LaYGeI2 (P2/m, monoclinic); PBE+D3(BJ); mean distance from La to its 6 nearest neighbours 3.134 Å; mean distance from Y to its 6 nearest neighbours 3.045 Å